DFT results

Formula, Symmetry, Case, Method, Remark, Result
ZrTaGe₂, "Pmm2, no. 25", in the ZrTaSi₂ lattice, DFT (PBE), "doubtful: the average over energy may be far from the value at the Fermi level itself, and can even change the other way", density of states within about 0.2 eV of the Fermi energy 0.499 states/eV per atom
GaYO3, R-3c, -, DFT (PBE), -, hole conductivity effective mass (directional harmonic mean) 1.199 m_e
SnSSe, P2/m, +2% uniaxial strain along [001], r²SCAN+D3(BJ)-ATM, -, cell volume per atom 25.2 Å³ per atom
MnFeNiAl, F-43m, -, revPBE, -, maximum site-projected spin moment 2.682 μ_B
MgCaO₂, "R3̄m, no. 166", -, WC, -, hole conductivity effective mass (directional harmonic mean) 0.877 m_e
β-Si₃N₄, -, -, DFT (PBEsol), -, minimum optical phonon frequency ω_min at the Γ point (imaginary modes negative) 174.2 cm^-1
Co₃Cu₃Sn₂, "Pmm2, no. 25", under uniaxial strain of -0.75% in the [010] direction, DFT (PBEsol), -, cell volume per atom 12.9 Å³ per atom
ordered Rb₀.₅Li₀.₅F, "C2/c, no. 15", under uniaxial strain of +1% in the [100] direction, PET-MAD-S 1.6 (machine-learned potential), -, strain energy E_s 0.281 meV atom⁻¹; longitudinal stress in uniaxial tension (+) or compression (−) 0.575 GPa